Computed values

With r2SCAN, we obtain for Ca2AlF7 (space group Pnma) an EFG tensor eigenvalue V_zz for Al of -0.51 ×10²¹ V/m², an EFG asymmetry parameter η at the Al site of 0.94, a magnitude of the Al quadrupole coupling constant of 1.81 MHz and a highest zero-field quadrupole resonance frequency of the Al nuclei of 0.483 MHz.